First-principles data

crystal, space group, case, functional, remark, result
H2O2 adsorbed on bare bixbyite Y2O3(111), -, "coverage 0.52 per nm², reacted: split into O2H (on Y) and H (on O), 1 O-H bond opened", rev-vdW-DF2//r2SCAN+rVV10, other products may be lower, adsorption energy of the reacted state relative to the gas-phase molecule (negative if exothermic) -2.65 eV
sapphire (Al2O3), -, "Cl_O-F_O associate, q = -1, S = 1/2, approximately C1 symmetry", PBEsol on HSE06 geometries, this charge is never the stable one, total spin population on the Al atoms 0.66 electrons; total spin population on the Cl atoms 0.03 electrons; total spin population on the F atoms 0.05 electrons; total spin population on the O atoms 0.26 electrons
aqueous cleavage of the Si-Si bond of SiH3-SiH3 (a cluster model of silicon) by water, -, "microsolvated by 4 additional waters, in pure water, associative channel", ωB97M-V/SMD//B3LYP-D4, this method missed its lab check, "ΔG of the reactant complex vs. separated reactants (25 °C) 23.3 kJ/mol; Gibbs free energy of the first intermediate (adduct) relative to the separated reactants at 25 °C 118.4 kJ/mol; Gibbs free energy of TS2 (Si–Si bond cleavage) relative to the separated reactants at 25 °C 127.1 kJ/mol; ΔG of the second intermediate vs. separated reactants (bond broken, new group bound to the center, 25 °C) 110.0 kJ/mol; Gibbs free energy of TS3 (2 H transfers) relative to the separated reactants at 25 °C 110.7 kJ/mol; relative Gibbs energy of the post-reaction complex (25 °C, separated reactants as zero) -54.2 kJ/mol"
alpha-quartz SiO2, "P3221, No. 154", "Cd_Si center, spin-2 center in the +2 charge state, symmetry close to C2", hybrid DFT (HSE06), "a lower, rearranged state exists; the ground state is unsure", total spin population on the Cd atoms 0.01 electrons; total spin population on the O atoms 4.04 electrons; total spin population on the Si atoms -0.06 electrons
Nb, Im-3m, "Ta on Nb's site next to a vacancy of Nb, in the lowest form on its migration path", DFT (PBEsol), this method missed its lab check, relaxation volume -7.5 Å3
NiAl, "Pm-3m, No. 221", "sheared along [100] on (001), cell otherwise free to relax", DFT (r2SCAN), -, true shear stress τ at γ = 1.4% 1.86 GPa; true shear stress τ at γ = 3.5% 4.64 GPa; true shear stress τ at γ = 7% 9.21 GPa; true shear stress τ at γ = 10.5% 13.4 GPa; true shear stress τ at γ = 14% 16.9 GPa; true shear stress τ at γ = 17.5% 19.8 GPa
monoclinic HfO2, P21/c, "C on O's site next to Y on Hf's site, charge +2, at a 3-fold site of O, C1 symmetry", PBEsol at r2SCAN's lattice, -, smallest bond length r(C–O) at the defect centre 1.368 angstrom
fluorinated (110) face of rutile-phase SnO2 carrying 9.3 fluorine atoms per square nanometer, -, "reaction Sn* + 4 F* + Hacnac(g) → Sn vacancy + SnF3(acnac)(g) + HF(g) (acnac = 4-iminopent-2-en-2-olate) at a top Sn atom (originally bonded to 5 O and 1 F), surface unit cell of 1.29 nm²", HSE06-D3(BJ)//r2SCAN+rVV10, r2SCAN+rVV10 missed its lab check on which materials etch; sensitive to the slab's thickness, net reaction energy per atom removed 5.05 eV
amorphous GeS2, -, "one Xe atom, at one cell's lowest site, centred 3.11 Å from the nearest atom of the undisturbed glass, closest contact Xe to Ge 3.43 Å", rev-vdW-DF2 on r2SCAN+rVV10 geometries, not checked against measurements; a learned potential made the glass, E(host + dissolved gas) − E(host) − E(free gas) -0.12 eV
Si-O scission by OH⁻(aq) in SiF3-OGa(OH)2(H2O) (Ga silicate cluster), -, "explicit solvation by 3 further H2O, 1 mol dm⁻³ etchant, by an associative mechanism", r2SCAN-D4/SMD//B3LYP-D4, "this method missed its lab check; includes the metal's uptake of water; the metal may hold too few waters; forms with a further bridge, which can be much lower, were left out", "relative free energy ΔG of the adduct INT3 at 25 °C with the separated reactants as reference -75.1 kJ/mol; relative Gibbs energy of the post-reaction complex (25 °C, separated reactants as zero) -74.7 kJ/mol"
GaAlSb2, P-4m2, "Fe on Ga's site, an ordered alloy", r2SCAN+rVV10 with HSE06 band edges, this method missed its lab check on levels, zero-phonon line for electron capture in charge state 0 0.57 eV; E_rel (e⁻ capture at q = 0) 0.06 eV; luminescence band width at room temperature for capture of an electron by the defect with charge 0 0.13 eV
As dangling bond with two Ga and one Al back bonds near the interface between Al2O3 and As-terminated GaAs(001), -, "1.0 Å into the GaAs from interface 2, the lower As-terminated (001) face of GaAs against Al2O3, total charge -1, reaction: As-H + H in a bond of the channel → bare As + H2", hybrid DFT (HSE06), one path at one site in one model; a route with other bond changes is lower; the bonds that change differ from those named; not checked against measurements, "Ea,fwd 1.06 eV; backward barrier 1.10 eV"
bare (010) surface of β-Ga2O3 in a reconstructed form, -, "recoil ejection of O from the surface, highest-lying O (2 O-Ga bonds to the surface) kicked 25° from the outward normal at a random open azimuth, 1.37 nm² in-plane cell, 0 K", r2SCAN molecular dynamics, "not checked against measurements; a weaker kick sends it skimming sideways, and might free it in the end", threshold recoil energy 9.01 eV; threshold recoil energy / frozen-atom removal energy 1.42
"freestanding Hf0.5Zr0.5O2 membrane with (101) faces and 3 cation layers, derived from the tetragonal P42/nmc polymorph", -, "indices based on a 3.6 × 3.6 × 5.2 Å unit cell, alternating Hf/Zr layers, 4 substitution(s) of 2 F for one O per 45 Å² on each side", PBEsol on r2SCAN+rVV10 geometries, not checked against measurements; the bare film is only metastable; it may have no barrier to the lower form; only metastable, "substitution energy per O replaced with 2 F, relative to the clean slab, with HF as reactant and H2O as by-product (negative if exothermic) -1.289 eV"
N2O adsorbed on the (111) surface of Ir precovered with 2.5 Me-amd per nm², -, "1.61 nm² cell, Me-amd: N,N'-dimethylacetamidinate", r2SCAN+rVV10//rev-vdW-DF2, the same calculation in rev-vdW-DF2 missed its lab check on clean surfaces; the clean surface's cell may differ in width, "E_ads − E_ads(clean surface), positive if weaker -0.50 eV"
Si-I, -, "In_Si-O_i associate, spin state with total moment 1 μB for defect charge 0 and 0 μB for defect charge -1", hybrid DFT (HSE06), the pair isn't bound at some charges, configuration-coordinate difference ΔQ between the q = 0 and q = -1 equilibrium geometries 4.53 amu^½ Å; maximum atomic displacement between charge states 0 and -1 0.87 angstrom
CH3N(CH3)CH2CHCH2 adsorbed on Al/Cu-terminated θ-CuAl2(101), -, -, r2SCAN+rVV10//rev-vdW-DF2, the same calculation in rev-vdW-DF2 missed its lab check, adsorption energy E_ads (negative = bound) -1.89 eV; E_f [CH4(g)/NH3(g)/H2(g) reference] 4.11 eV
gas-phase adduct of NbI5 with H2O2 preceding protonolysis to Nb(OOH)I4 and HI, -, spin multiplicity 1, PW6B95-D3(BJ)//ωB97X-D3(BJ), not checked against measurements, ΔH(298 K) relative to separated reactants -55.8 kJ/mol
zinc-blende GaAs, -, "N_As-H_i associate, charge 0, spin 1/2, about C3v symmetry, nucleus: As with 4 Ga at 2.45 to 2.46 Å, 10.3 Å from the atom with the most spin, mean of 3 alike", hybrid DFT (HSE06), -, ⁷⁵As nuclear quadrupole coupling constant 1.74 MHz; EFG asymmetry parameter η 0.37; atomic spin population (Voronoi partitioning) 0.002 electrons
bilayer of GaSe-type GaInSe2 (Se-In-Ga-Se from the bottom) on GaSe-type GaInSe2 (Se-Ga-In-Se from the bottom) in AbbA CbbC stacking, -, "stacking listed bottom to top, anions in uppercase", rev-vdW-DF2, not checked against measurements; sensitive to the choice of valence shells, energy referenced to the AbbA BaaB stacking configuration -1.70 meV per unit cell; interlayer separation measured between the facing planes of atoms 3.050 angstrom
a-In–Ga–Zn–O with cation ratio In:Ga:Zn = 10:1:1, -, "In atom (bonded to 5 O; 3.30 Å from the defect) at interstitial H (charge +1; as a hydroxyl; nearest metals In at 2.8 Å, In at 2.9 Å, In at 2.9 Å, In at 3.0 Å and In at 3.0 Å)", HSE06 on r2SCAN geometries, "such values missed their lab check, which had only other elements; a learned potential made the glass; includes a lasting rearrangement of the glass", ¹¹⁵In C_Q 223 MHz
wurtzite AlN, -, "Hf_Al-Va_N associate, charge +1, spin 1/2, about Cs symmetry, nucleus: Al with 4 N at 1.87 to 1.90 Å, 3.28 Å from the atom with the most spin, mean of 2 alike", PBEsol on HSE06 geometries, the isotropic part lacks core polarization, isotropic ²⁷Al HFCC 11.7 MHz; ²⁷Al anisotropic hyperfine constant b (A∥ = a + 2b) 0.92 MHz
hydroxylated MgO(111) (13.1 bridging OH/nm²), -, "N atom (bonded to 2 C and Hf; accepting an H bond from O; one of 3 alike) of intact adsorbed Hf(NMe2)4, adsorbed at a surface density of 1.09 × 10¹⁴ per cm²", r2SCAN ΔSCF on r2SCAN+rVV10 geometries, not checked against measurements, N 1s core-level shift with respect to N bound to 2 C and Hf in gas-phase Hf(NMe2)4 -1.84 eV; initial-state contribution to the N 1s core-level shift relative to N bonded to 2 C and Hf in gas-phase Hf(NMe2)4 -1.07 eV; screening component of ΔEB(N 1s) vs. N bound to 2 C and Hf in TDMAH vapor -0.77 eV
β-phase Si3N4(0001) with F and NH densities of 6.0 and 6.0 per nm², -, "Cl atom (bonded to Hf; one of 4 alike) of intact adsorbed HfCl4, adsorbed at a surface density of 0.67 × 10¹⁴ per cm²", PBEsol ΔSCF on r2SCAN+rVV10 geometries, "its lab check passed, but had no case like this", binding energy Eb of the chlorine 2p3/2 level with respect to the vacuum level of the surface without adsorbates (calibrated to one measured line) 204.69 eV